Simulation summary

We ran ωB97M-V/C-PCM//B3LYP-D4 on the rupture of the Si–N linkage of SiF3–N(SiH3)2 (a molecular model of silicon nitride) by H3PO4 and H3O⁺ acting together in water (3 further explicit waters, etchant at 1 mol/L, its parts already together, associative path) (remark: this method missed its lab check; the change with temperature is unreliable; ωB97M-V's Si-N barriers are far below those from measured etch rates) and found that its log10 of the Eyring rate per bond in s⁻¹ (80 °C, 1 mol/L of preassociated etchant) is 3.1 and its log10 of the Eyring rate per bond in s⁻¹ (160 °C, 1 mol/L of preassociated etchant) is 2.9.

When aqueous-phase rupture of the Si–O linkage by the HF/H3O⁺ pair in gallium silicate modeled as the cluster SiF3-OGa(OH)2(H2O) (3 further explicit waters, etchant at 1 mol/L, its parts already together, associative path) is calculated with ωB97M-V/C-PCM//B3LYP-D4 (remark: this method missed its lab check; the change with temperature is unreliable; the metal has fewer neighbors than in many solids, so may react far more easily than its film; the metal may hold too few waters; forms with a further bridge, which can be much lower, were left out), the log10 of the Eyring rate per bond in s⁻¹ (80 °C, 1 mol/L of preassociated etchant) is 7.6.

We ran PBE0-D3(BJ)/SMD//B3LYP-D4 on the aqueous oxidation of the Si-Si bond of SiH(OSiH3)2-SiH3 (a cluster model of silicon's native oxide) by HO2⁻ (3 further explicit waters, etchant at 1 mol/L, multistep oxidation) (remark: this method missed its lab check; the change with temperature is unreliable) and found that its log10 of the Eyring rate per bond in s⁻¹ (80 °C, 1 mol/L of etchant) is 8.0.

When the aqueous-phase oxidation of AlCl2(H2O)-PH2 (a model cluster for AlP) with Br2 at the Al-P bond (3 further explicit waters, etchant at 1 mol/L, multistep oxidation) is calculated with PBE0-D3(BJ)/SMD//B3LYP-D4 (remark: this method missed its lab check; the change with temperature is unreliable; rough, as its top isn't a saddle; the metal has fewer neighbors than in many solids, so may react far more easily than its film; the metal may hold too few waters; ωB97M-V's barriers on metals are below measured ones), the log10 of the Eyring rate per bond in s⁻¹ (80 °C, 1 mol/L of etchant) is 11.6.

We ran ωB97M-V/C-PCM//B3LYP-D4 on aqueous-phase scission of the gallium–nitrogen bond in Ga(OH)F(H2O)-NHGa(OH)2(H2O) (a molecular model for GaN) by the F⁻ ion (3 further explicit waters, etchant at 1 mol/L, a path on which the metal first binds the new group) (remark: this method missed its lab check; the change with temperature is unreliable; the metal has fewer neighbors than in many solids, so may react far more easily than its film; the metal may hold too few waters; ωB97M-V's barriers on metals are below measured ones; forms with a further bridge, which can be much lower, were left out) and found that its log10 of the Eyring rate per bond in s⁻¹ (80 °C, 1 mol/L of etchant) is 7.0.

We ran PBE0-D3(BJ)/SMD//B3LYP-D4 on the aqueous cleavage of the Si-H bond of Si-H on the dimer of a nine-atom cage cut from Si(100) and capped with H (a cluster model of silicon) by water (helped by NH3) (3 further explicit waters, etchant at 1 mol/L, associative path) (remark: this method missed its lab check; the change with temperature is unreliable) and found that its log10 of the Eyring rate per bond in s⁻¹ (80 °C, 1 mol/L of etchant) is -3.2.

We ran LC-ωPBE-D3(BJ)/SMD//B3LYP-D4 on wet-chemical Si-H bond oxidation by aqueous H2O2 in a SiH(GeH3)(OH)-H cluster representing SiGe (3 further explicit waters, etchant at 1 mol/L, multistep oxidation) (remark: this method missed its lab check; the change with temperature is unreliable) and found that its log10 of the Eyring rate per bond in s⁻¹ (80 °C, 1 mol/L of etchant) is -10.3.

When the aqueous oxidation of the Si-Si bond of SiF3-SiH2BH3⁻ (a cluster model of boron-doped silicon) by H2O2 (3 further explicit waters, etchant at 1 mol/L, multistep oxidation) is calculated with r2SCAN-D4/SMD//B3LYP-D4 (remark: this method missed its lab check; the change with temperature is unreliable), the log10 of the Eyring rate per bond in s⁻¹ (80 °C, 1 mol/L of etchant) is 4.1.